Computed values

crystal & system & method & remark & result \\
\hline
heavily arsenic-doped ZnO (P63mc, 6.25% of the zinc replaced, 2.6×10²¹ dopant atoms/cm³) & neutral-dopant supercell, cell held at the pristine r2SCAN lattice, mirror-only site symmetry, spin-orbit coupling omitted & TASK on r2SCAN geometries & not checked against measurements; the Fermi level is uncertain & Fermi level above the conduction band edge 1.183 eV \\
Ga_Zn-doped MgZnO2 (Pmc2_1, 3.12% of Zn sites, 6.6×10^20 cm^-3) & ordered alloy phase, periodic dopants in the neutral charge state, undoped r2SCAN lattice vectors, spin-orbit effects omitted & TASK on r2SCAN geometries & not checked against measurements & Fermi level above the conduction band edge (undoped host with as many electrons in rigid bands) 0.687 eV; density of states at the Fermi level (undoped host with as many electrons in rigid bands) 1.6e+21 per eV per cm³ \\
bulk ZnSe (F-43m) in which I substitutes for 6.25% of the Se (N_I = 1.4×10²¹ cm⁻³) & periodic neutral impurities, r2SCAN lattice of the undoped host, spin-orbit coupling neglected & DFT (r2SCAN) & not checked against measurements & Fermi level above the conduction band edge (undoped host with as many electrons in rigid bands) 1.350 eV; density of states at the Fermi level (undoped host with as many electrons in rigid bands) 6e+21 per eV per cm³ \\
La_Sr-doped cubic SrTiO3 (Pm-3m) at 3.7% Sr-site occupancy (6.2×10^20 cm^-3) & periodic neutral impurities, r2SCAN lattice of the undoped host, spin-orbit coupling neglected & DFT (r2SCAN) & not checked against measurements; forms that distort the whole host were lower & Fermi level above the conduction band edge 0.111 eV \\
InSb (F-43m) with Te on 3.12% of the Sb sites (4.5×10²⁰ cm⁻³) & periodic array of neutral dopants, at the undoped r2SCAN+rVV10 lattice, no spin-orbit coupling & DFT (r2SCAN) & not checked against measurements; the sampled k-points may miss some valleys & Fermi level above the conduction band edge 0.946 eV \\
hexagonal InN (P63mc) in which Te substitutes for 1.39% of the N (dopant concentration 4.5×10²⁰ cm⁻³) & periodic neutral impurities, r2SCAN lattice of the undoped host, spin-orbit coupling neglected & DFT (r2SCAN) & not checked against measurements & Fermi level above the conduction band edge (undoped host with as many electrons in rigid bands) 1.253 eV; density of states at the Fermi level (undoped host with as many electrons in rigid bands) 1.1e+21 per eV per cm³ \\
Fd-3m diamond containing 1.4×10²¹ cm⁻³ of substitutional As (0.781% of all C sites) & periodic neutral impurities, r2SCAN lattice of the undoped host, spin-orbit coupling neglected & TASK on r2SCAN geometries & not checked against measurements & Fermi level above the conduction band edge (undoped host with as many electrons in rigid bands) 0.281 eV; density of states at the Fermi level (undoped host with as many electrons in rigid bands) 7.6e+21 per eV per cm³ \\
MgZnO2 (Pmc21) with Si on 6.25% of the Mg sites (1.3×10²¹ cm⁻³) & ordered alloy, periodic array of neutral dopants, at the undoped r2SCAN lattice, no spin-orbit coupling & TASK on r2SCAN geometries & not checked against measurements & Fermi level above the conduction band edge (undoped host with as many electrons in rigid bands) 1.484 eV; density of states at the Fermi level (undoped host with as many electrons in rigid bands) 3.4e+21 per eV per cm³ \\
rutile-phase GeO2 (space group P42/mnm) with 2.08% of the O atoms replaced by Cl (1.5×10²¹ cm⁻³) & periodic neutral impurities, r2SCAN lattice of the undoped host, spin-orbit coupling neglected & DFT (r2SCAN) & not checked against measurements & Fermi level above the conduction band edge (undoped host with as many electrons in jellium) 1.288 eV \\
substitutionally Hf-doped MgZnO2 (Pmc21, 6.25% of Mg sites, 1.3×10²¹ cm⁻³) & ordered alloy phase, periodic dopants in the neutral charge state, undoped r2SCAN lattice vectors, spin-orbit effects omitted & HSE06 on r2SCAN geometries & not checked against measurements & Fermi level above the conduction band edge 1.621 eV \\
In:CdS in the wurtzite (P6₃mc) structure at [In] = 5.5×10²⁰ cm⁻³, i.e. 2.78% of the Cd sites & neutral dopants in a periodic supercell, lattice constants fixed at the undoped r2SCAN+rVV10 values, without SOC & LAK on r2SCAN geometries & not checked against measurements & Fermi level above the conduction band edge (undoped host with as many electrons in jellium) 0.887 eV \\
Zn2SnO4 (P4122):In_Zn 12.5%, 3.1×10²¹ cm⁻³ & periodically repeated neutral dopants, site with 4 O neighbors and point symmetry 2, r2SCAN lattice constants of the pristine host, no SOC & TASK on r2SCAN geometries & not checked against measurements; another form is close in energy, and other methods may prefer it; the Fermi level is uncertain & Fermi level above the conduction band edge 1.812 eV \\
Se-doped AlP (F-43m, 7.6×10²⁰ cm⁻³, 3.12% of P sites substituted) & periodic neutral impurities, r2SCAN lattice of the undoped host, spin-orbit coupling neglected & TASK on r2SCAN geometries & not checked against measurements & Fermi level above the conduction band edge (undoped host with as many electrons in rigid bands) 0.370 eV; density of states at the Fermi level (undoped host with as many electrons in rigid bands) 3.5e+21 per eV per cm³ \\
I-doped ZnTe (F-43m, 2.8×10²⁰ cm⁻³, 1.56% of Te sites substituted) & neutral dopants in a periodic supercell, lattice constants fixed at the undoped r2SCAN+rVV10 values, without SOC & TASK on r2SCAN geometries & not checked against measurements; the sampled k-points may miss some valleys & Fermi level above the conduction band edge (undoped host with as many electrons in jellium) 0.389 eV \\
cubic BN (F-43m) with Se on 1.56% of the N sites (1.3×10²¹ cm⁻³) & periodic array of neutral dopants, at the undoped r2SCAN lattice, no spin-orbit coupling & LAK on r2SCAN geometries & not checked against measurements & Fermi level above the conduction band edge (undoped host with as many electrons in rigid bands) 0.467 eV; density of states at the Fermi level (undoped host with as many electrons in rigid bands) 4.5e+21 per eV per cm³ \\
3C-SiC (F-43m) containing 1.5×10²¹ cm⁻³ of substitutional Se_Si (3.12% of the Si sublattice) & periodically repeated neutral impurity with -43m point symmetry, at the pure host's r2SCAN lattice constants, SOC not included & TASK on r2SCAN geometries & not checked against measurements; another form is close in energy, and other methods may prefer it; the Fermi level is uncertain & Fermi level above the conduction band edge 0.892 eV \\